Calculated properties

compound & space group & theory & remark & result \\
\hline
Ba2Mn3CuSb3Te & P4/nmm & r2SCAN & - & largest site-resolved magnetic moment 4.14 μ_B; magnetic polarization J 0.00 T; FM stabilisation energy against the most favourable competing order -316 meV per magnetic atom \\
tin vanadium oxide (Sn2VO6) & No. 12 & r2SCAN+U+rVV10 & the magnetic order is undecided & largest site-resolved magnetic moment 0.89 μ_B; magnetic polarization J 0.11 T; FM stabilisation energy against the most favourable competing order 0.0 meV per magnetic atom \\
Bi2VO4 & P1 & r2SCAN+U+rVV10 & the magnetic order is undecided & largest site-resolved magnetic moment 0.72 μ_B; magnetic polarization J 0.01 T; spin polarization ratio at the Fermi energy (absolute value) 1 % \\
manganese aluminum silicide (Mn5Al2Si3) & No. 99 & r2SCAN & - & largest site-resolved magnetic moment 3.59 μ_B; magnetic polarization J 0.32 T; spin polarization ratio at the Fermi energy (absolute value) 36 %; FM stabilisation energy against the most favourable competing order -37 meV per magnetic atom \\
intermetallic MnFe3 & No. 225 & r2SCAN & - & largest site-resolved magnetic moment 3.46 μ_B; magnetic polarization J 2.72 T; spin polarization ratio at the Fermi energy (absolute value) 69 %; FM stabilisation energy against the most favourable competing order 65 meV per magnetic atom \\
MnRuO7S & No. 2 & r2SCAN+U+rVV10 & the magnetic order is undecided & largest site-resolved magnetic moment 3.25 μ_B; magnetic polarization J 0.22 T; spin polarization ratio at the Fermi energy (absolute value) 39 %; FM stabilisation energy against the most favourable competing order -38 meV per magnetic atom \\
Ca7B2 & P-3m1 & r2SCAN & the magnetic order is undecided & largest site-resolved magnetic moment 0.10 μ_B; magnetic polarization J 0.01 T \\
potassium manganese zinc phosphide (KMn2Zn2P3) & No. 166 & r2SCAN & - & largest site-resolved magnetic moment 3.90 μ_B; magnetic polarization J 0.00 T; FM stabilisation energy against the most favourable competing order -224.6 meV per magnetic atom \\
scandium titanium ruthenium oxide (ScTiRuO6) & No. 31 & r2SCAN+U & - & largest site-resolved magnetic moment 1.33 μ_B; magnetic polarization J 0.00 T; FM stabilisation energy against the most favourable competing order -89 meV per magnetic atom \\
FeCoPd3Ge3 & P-31m & r2SCAN & - & largest site-resolved magnetic moment 2.26 μ_B; magnetic polarization J 0.00 T; spin polarization ratio at the Fermi energy (absolute value) 0.00 %; FM stabilisation energy against the most favourable competing order -75 meV per magnetic atom \\
magnesium manganese vanadium oxide (Mg7Mn5V4O16) & No. 99 & r2SCAN+U & - & largest site-resolved magnetic moment 4.18 μ_B; magnetic polarization J 0.00 T; FM stabilisation energy against the most favourable competing order -175 meV per magnetic atom \\
titanium ruthenium oxide (TiRuO4) & No. 65 & r2SCAN & - & largest site-resolved magnetic moment 1.05 μ_B; magnetic polarization J 0.00 T; spin polarization ratio at the Fermi energy (absolute value) 0.00 %; FM stabilisation energy against the most favourable competing order -84 meV per magnetic atom \\
Cu3GeO5 & No. 2 & r2SCAN & - & largest site-resolved magnetic moment 0.70 μ_B; magnetic polarization J 0.03 T; FM stabilisation energy against the most favourable competing order -47 meV per magnetic atom \\
AlBe4Rh6Ni4Co & No. 123 & r2SCAN & the magnetic order is undecided & largest site-resolved magnetic moment 2.06 μ_B; magnetic polarization J 0.40 T; spin polarization ratio at the Fermi energy (absolute value) 41 %; FM stabilisation energy against the most favourable competing order 1 meV per magnetic atom \\
intermetallic Mn2FePt & No. 123 & r2SCAN & the magnetic order is undecided & largest site-resolved magnetic moment 3.91 μ_B; magnetic polarization J 0.43 T; spin polarization ratio at the Fermi energy (absolute value) 79 %; FM stabilisation energy against the most favourable competing order -124 meV per magnetic atom \\
copper platinum scandium oxide (CuPt2ScO6) & No. 6 & r2SCAN & the magnetic order is undecided & largest site-resolved magnetic moment 0.59 μ_B; magnetic polarization J 0.00 T; spin polarization ratio at the Fermi energy (absolute value) 0.00 %; FM stabilisation energy against the most favourable competing order -1.8 meV per magnetic atom \\